Compound  Functional  Remark  Result
Sb(0001) on Ta$_{3}$N$_{5}$(110)  r²SCAN+rVV10  this method failed a lab check: work of separation  work of separation 0.46 J/m²
Cu$_{2}$HgSiSe$_{4}$(110) on Bi$_{2}$O$_{2}$Se(112)  r²SCAN+rVV10  -  work of separation 0.43 J/m²; shortest distance across 2.66 Å; interface dipole 0.72 eV
TiSi(001) on FeSn$_{2}$(100)  r²SCAN+rVV10  -  work of separation 3.04 J/m²; shortest distance across 2.37 Å; contact potential 0.04 eV
MoB$_{2}$(10-14) on Ba$_{3}$P$_{4}$(010)  r²SCAN+rVV10  this method failed a lab check: work of separation  work of separation 1.62 J/m²